PBEsol run on Cd2InSbO6 (R3) finished: formation enthalpy = -1.43 eV per atom
SevenNet-0 (machine-learned potential) run on Hf2InO (P6_3/mmc) (remark: doubtful: it relaxed to a cell whose proportions differ from the given one's by over 8%) finished: formation enthalpy = -1.27 eV per atom
rev-vdW-DF2 run on Ga8Te5Se3 (Pm), Pm ordering, 19% unlike pairs finished: formation enthalpy = -0.39 eV per atom
MACE-MPA-0 (machine-learned potential) run on Sr2CaAl7 (P-4m2) finished: formation enthalpy = -0.17 eV per atom
SevenNet-l3i5 (machine-learned potential) run on CaAuAs (P6_3mc) finished: formation enthalpy = -0.88 eV per atom
PET-OMAD-S (machine-learned potential) run on La3Rh4Sn4 (Immm) (remark: doubtful: it relaxed to a cell whose proportions differ from the given one's by over 8%) finished: formation enthalpy = -0.76 eV per atom
r²SCAN run on CuAgAl2S3Te (P1), P1 order with 50% unlike pairs finished: formation enthalpy = -0.72 eV per atom
r²SCAN run on TaTiCo6 (I4mm) (remark: doubtful) finished: formation enthalpy = -0.12 eV per atom
MACE-MPA-0 (machine-learned potential) run on Mo3NP (Cmcm) finished: formation enthalpy = -0.37 eV per atom
PBEsol run on V4Co4Zn3Cu (I4mm) finished: formation enthalpy = -0.17 eV per atom
HSE06 run on TiTaSnS6 (Cm) (remark: doubtful: it includes the strain energy of another functional's geometry) finished: formation enthalpy = -0.97 eV per atom
PBEsol run on CaLaNi2Pb2 (P-3m1) finished: formation enthalpy = -0.33 eV per atom
PET-OMat-S (machine-learned potential) run on V5Mo2 (I4/mmm) finished: formation enthalpy = -0.05 eV per atom
PBEsol run on Pt4Cu3Al (I4/mmm) finished: formation enthalpy = -0.43 eV per atom
RPA@PBEsol run on Ti2ScN (R3m) (remark: doubtful: it includes the strain energy of another functional's geometry) finished: formation enthalpy = -0.87 eV per atom
PBEsol run on ZnHg3Se2Te2 (Cmm2) finished: formation enthalpy = -0.24 eV per atom
PET-OMAD-S (machine-learned potential) run on Au4Ag2In3 (C2/m) finished: formation enthalpy = -0.12 eV per atom
r²SCAN run on Ag2PbMo2O8 (R-3m) finished: formation enthalpy = -1.61 eV per atom
PBEsol+D3(BJ) run on Cd4SSe2Te (P-4m2) (remark: doubtful: it includes the strain energy of another functional's geometry) finished: formation enthalpy = -0.44 eV per atom
r²SCAN run on Sr3NiSb2O9 (P-3m1) finished: formation enthalpy = -2.32 eV per atom
PET-OMat-S (machine-learned potential) run on HfCoIn5 (P4/mmm) finished: formation enthalpy = -0.04 eV per atom
HSE06+D3(BJ) run on Pt2Ta2SSe7 (P3m1) (remark: doubtful: it includes the strain energy of another functional's geometry) finished: formation enthalpy = -0.65 eV per atom
HSE06 run on K2AgAuCl5F (Fmm2) finished: formation enthalpy = -1.20 eV per atom
PET-OMat-S (machine-learned potential) run on Fe2Ni3Pd4 (C2/m) finished: formation enthalpy = -0.05 eV per atom